DFT results

At the EV93 level, the (010) surface of La3NiSi3 [Imm2] (8.7 Å film) shows a density of states within about 0.2 eV of the Fermi level of 1.030 states/eV per atom.

At the DFT-PBEsol level, Hf₂ZrCo₃ [P4/mmm] shows a density of states within about 0.2 eV of the Fermi level of 1.077 states/eV per atom, a spin polarisation near the Fermi level of -14.76 %, a shear modulus (Hill average) of 43.92 GPa, a Young's modulus (Hill average) of 120.3 GPa, an elastic constant C11 of 200.2 GPa and an elastic constant C12 of 109.5 GPa.

According to DFT-PBEsol, the (100) facet of Nb₃Rh₇ [C2/m] (20.6 Å slab) has a density of states within about 0.2 eV of the Fermi level of 0.708 states/eV per atom.

According to PBEsol+SOC, the (110) surface of L10 FeNi [P4/mmm] (8.7 Å film) has a density of states within about 0.2 eV of the Fermi level of 0.892 states/eV per atom, a largest spin moment on one atom of 2.901 μB and a largest orbital moment on one atom, in size of 0.070 μB.

At the BEEF-vdW level, the (100) facet of CaCo₂P₂ [P4/nmm] (7.7 Å slab) shows a density of states within about 0.2 eV of the Fermi level of 0.819 states/eV per atom.

According to HISS, the (112̄0) facet of Mg₂YPd₄Al [R3̄m] (9.0 Å slab) has a density of states within about 0.2 eV of the Fermi level of 0.356 states/eV per atom.

At the WC level, Ni3Sn [P63/mmc] shows a density of states within about 0.2 eV of the Fermi level of 0.615 states/eV per atom.

At the r2SCAN+SOC level, the (110) surface of Pt4Cu [I4/m] (4.3 Å film) shows a density of states within about 0.2 eV of the Fermi level of 1.472 states/eV per atom.

According to DFT (LDA), the (110) facet of TiPdNiSn [F4̄3m] (4.4 Å slab) has a density of states within about 0.2 eV of the Fermi level of 1.021 states/eV per atom.

At the HLE17 level, the (110) facet of ordered W₁.₅Mo₀.₅Cr [P4/mmm] (8.6 Å slab) shows a density of states within about 0.2 eV of the Fermi level of 1.003 states/eV per atom.

According to DFT-r2SCAN, the (001) surface of Au5Sn4 [I4/m] (4.1 Å film) has a density of states within about 0.2 eV of the Fermi level of 0.445 states/eV per atom.

At the BEEF-vdW level, the (001) facet of Cr₂ZrS₄ [C2/m] (10.8 Å slab) shows a density of states within about 0.2 eV of the Fermi level of 0.473 states/eV per atom, a spin polarisation near the Fermi level of 46.19 % and a largest spin moment on one atom of 2.920 μB.

At the DFT-r2SCAN level, the (101̄0) facet of Co₂In₃ [P3̄m1] (11.3 Å slab) shows a density of states within about 0.2 eV of the Fermi level of 0.554 states/eV per atom, a spin polarisation near the Fermi level of -34.32 % and a largest spin moment on one atom of 1.761 μB.

At the DFT-HSE06 level, the (001) facet of HfTaAg [P4/nmm] (9.6 Å slab) shows a density of states within about 0.2 eV of the Fermi level of 0.975 states/eV per atom.

According to DFT-r2SCAN, a (101) thin film of YNi₂Cu₄ (thickness ≈ 8 Å, indices referred to the ordered cell, Ag substituted for the outermost Cu) has a density of states within about 0.2 eV of the Fermi level of 0.553 states/eV per atom.

At the optPBE-vdW level, the (100) surface of La3Zn2Sn2 [Immm] (8.9 Å film) shows a density of states within about 0.2 eV of the Fermi level of 1.207 states/eV per atom.